Calculated properties

Within MACE-MPA-0 (machine-learned potential), monoclinic In2Ga3AlAs3P3 in Cm is found to have a Voigt–Reuss–Hill shear modulus of 33.07 GPa, a Hill Young's modulus EH of 85.54 GPa, a maximum phonon frequency at Γ (simulation cell) of 397.1 cm⁻¹, an alloy formation enthalpy from the Cm parent compounds In2Ga3AlP6 and In2Ga3AlAs6 of 2.656 meV/atom, a Poisson's ratio (Voigt–Reuss–Hill average) of 0.293 and a Vickers hardness (empirical model) of 4.993 GPa.
Within HSE06@PBE, a two-dimensional (2D) nanosheet of alpha-tin monosulfide (2L) is found to have an electron affinity (EA) of 3.09 eV. When SnS (Pnma) is measured, the electron affinity is 3.65 eV (single crystal, 300 K, XPS and IPES).